At the r2SCAN+rVV10 level, Au3Hf (space group No. 166) shows a heat of formation of -0.36 eV per atom.
According to PET-OMAD-S (machine-learned potential), PtSeTe (space group No. 156) (P3m1 ordering, 75% unlike pairs) (remark: doubtful: it includes the strain energy of another functional's geometry) has a heat of formation of -0.38 eV per atom.
According to DFT-r2SCAN, bridgmanite (MgSiO3) (remark: doubtful: it includes the strain energy of another functional's geometry) has a heat of formation of -2.92 eV per atom. Experiment gives MgSiO3 (Pnma) a formation enthalpy of -1445.1 kJ/mol (perovskite, 298.15 K).
At the DFT-PBE level, TiHfSr2O6 (space group No. 83) (remark: doubtful: it includes the strain energy of another functional's geometry) shows a heat of formation of -3.25 eV per atom.
According to DFT (LDA), TaWSi (space group No. 63) has a heat of formation of 0.04 eV per atom.
At the DFT-PBEsol level, ordered Mg0.5Hg0.5Te (space group No. 123) shows a heat of formation of -0.42 eV per atom.
According to SevenNet-l3i5 (machine-learned potential), PdSe (space group No. 216) has a heat of formation of -0.27 eV per atom.
At the DFT-r2SCAN level, Ge7Si (space group P3m1) shows a heat of formation of 0.02 eV per atom.